Simulation summary

Formula & System & Theory & Remark & Result \\
\hline
paired Sc_Al substituents at the 180° DW on (101̄0) in wz-AlN & IDB* (zigzag) domain wall, total defect charge q = 0, defect at x, y, z = (0.333, 0.667, 0) and (-0.333, 0.333, -0.5) in the non-polar parent phase cell, one per 93 Å² of wall area, no bowing or kinks during wall motion & r2SCAN on r2SCAN+rVV10 geometries & not checked against measurements & overall energy barrier for the domain wall to pass the defect, easier direction 3.254 eV; largest overall uphill energy for the domain wall to get past the defect, harder of the two directions 3.292 eV; E_b of the pristine domain wall (same wall area) 3.110 eV \\
oxygen vacancy near the a-HfO₂/a-Al₂O₃ interface & d = 1.0 Å from interface 2 into a-Al₂O₃, first shell 2 Al / 1 Hf & r²SCAN & one site in one model; not converged with the cell's size; a lower structure may be missing; the same calculation in HSE06 missed its lab check & effective U for charge state +1 -0.70 eV \\
free-standing (100) slab of tetragonal (P42/nmc) ZrO₂ with 8 cation layers & NH₃ adsorbed on both surfaces at 1 per 37 Å² each, indexed to lattice parameters 3.6, 3.6 and 5.2 Å & r2SCAN+rVV10 & not checked against measurements; it may have no barrier to the lower form; sensitive to the arrangement of H; only metastable & ⟨d(NH₂–cation)⟩ for NH₂ bound to 1 cation (lower-vacuum-level surface) 2.12 Å; average net Bader charge of NH₂ with 1 cation neighbor at the lower-vacuum-level surface -0.62 e; average metal–oxygen bond distance for O bonded to 3 cations on the side with the lower vacuum level 2.12 Å; average Bader charge of O bonded to 3 cations at the surface with the lower vacuum level -1.31 e; mean bond length of OH with 2 nearest-neighbour cations at the face of lower vacuum energy 2.21 Å; ⟨q_Bader⟩ for OH coordinated by 2 cations on the lower-E_vac surface -0.73 e \\
perovskite CaTiO₃ with 1 Ca substituting for Ti and 1 O vacancy per 8 formula units & lowest-energy configuration found, zero stress, space group P1, pseudocubic axes with a ≤ b ≤ c & LDA & not checked against measurements; includes local shifts around the defects & mean polar off-centring of titanium along the a axis 0.060 Å; average polar displacement of Ti along b 0.001 Å; mean Ti polar displacement along the c axis 0.031 Å \\